First-principles data

Formula	Symmetry	System	Functional	Remark	Result
SiGeS2Se2	P21	-	HSE06+D3(BJ)	-	mean electron effective mass 0.78 electron masses
InSnI3	C2/m	-	DFT-PBEsol	doubtful	mean electronic relative permittivity 8.725; long-wavelength refractive index (mean over directions) 2.954
Co2HfSi2	I4/mmm	-	OFR2	-	volume 12.9 Å³ per atom
NbPd2Al	P4/mmm	-	MACE-MPA-0 (machine-learned potential)	without LO-TO splitting	highest zone-center phonon frequency 295 cm⁻¹
double perovskite Cs2NaInBr6	-	-	r2SCAN+D3(BJ)-ATM	-	formation energy -1.81 eV per atom
FrCs2I3Cl6	C2/m	-	DFT-r2SCAN	-	static dielectric constant 7.6
Fr6Se2IBr	P-6m2	+2% biaxial strain in the (0001) plane, other dimensions held	DFT-r2SCAN	-	mean distance to the nearest neighbour 3.651 Å; shortest distance from Br to its first shell of neighbours 4.436 Å; longest distance from Br to its first shell of neighbours 4.436 Å
Zr3PtAl3Si2	P-62m	-	optB86b-vdW	-	theoretical band gap 0.00 eV
NaHS	I4/m	-1.2% (001) biaxial strain	DFT-HSE06	-	theoretical smallest direct gap 3.939 eV
Sr4La2AlInO2	I4/mmm	on the lattice of Ca4La2AlInO2	HISS	-	lowest optical phonon at the zone centre (negative if imaginary) -38.52 cm⁻¹
SrP3	C2/m	-	MACE-MPA-0 (machine-learned potential)	-	formation energy -0.66 eV per atom
ZrGeO4	I41/amd	+1% biaxial strain in the (001) plane	r2SCAN+rVV10	-	theoretical smallest direct gap 5.074 eV
RbAgNa2SeS	Imm2	cell parameters taken from RbKNa2SeS	DFT-HSE06	-	theoretical smallest direct gap 1.463 eV
fluorite-type CoSi2	Fm-3m	-	DFT (LDA)	without LO-TO splitting	highest zone-center phonon frequency 348 cm⁻¹
Ge2Sn3	R3m	+4.5% biaxial strain in the (0001) plane	DFT-r2SCAN	-	energy relative to the unstrained cell 39.72 meV/atom; mean in-plane stress, positive in tension 4.319 GPa
ordered CoSn0.25Si1.75	P-43m	-	PET-OMAD-S (machine-learned potential)	-	volume 13.4 Å³ per atom
CuGaAl	F-43m	-	MACE-MPA-0 (machine-learned potential)	-	volume 16.3 Å³ per atom
Ti3WZn2	P4/mmm	-	DFT-PBEsol	-	volume 15.3 Å³ per atom
TaRhPt	Imm2	-	DFT-r2SCAN	-	density of states within about 0.2 eV of the Fermi level 0.605 states/eV per atom; mean Fermi velocity 4.862 10⁵ m/s; Drude plasma energy (mean over directions) 5.347 eV; resistivity times mean free path, ρλ (mean over directions) 9.717 10⁻¹⁶ Ω m²
ordered SrSe0.25Te0.75	Cmmm	-	DFT-PBEsol	-	hole mass (harmonic mean over directions) 0.367 m_e; shear modulus (Hill average) 23.36 GPa; Young's modulus (Hill average) 58.09 GPa; Poisson's ratio (Hill average) 0.243; longitudinal speed of sound in a polycrystal 3.751 km/s
CaFe2Al3	P4/mmm	cell parameters taken from CaRu2Al3	DFT-PBEsol	without LO-TO splitting	highest zone-center phonon frequency 347 cm⁻¹
Cu3Ge	Pm-3m	-	DFT-PBEsol	-	formation energy -0.02 eV per atom
BaCo2F6	P-31m	+2.4% uniaxial strain along [11-20]	LDA+U	-	largest spin moment on one atom 2.714 μB
AgLiZnTe2	P3m1	-	DFT-r2SCAN	doubtful	static dielectric constant 17.4